When CH<sub>3</sub>OH adsorbed on (CH<sub>3</sub>)<sub>3</sub>CN-precovered Mo(321) with 3.0 (CH<sub>3</sub>)<sub>3</sub>CN per nm² (1.67 nm² cell) is calculated with rev-vdW-DF2 (remark: the layer has a lower arrangement that the search missed; the search may have missed a lower arrangement of the layer), the shortest bond from adsorbate O to surface Mo is 2.25 Å, the longest C-H bond length within the adsorbate is 1.10 Å, the C-O bond length within the adsorbate is 1.45 Å and the O-H bond length within the adsorbate is 1.00 Å.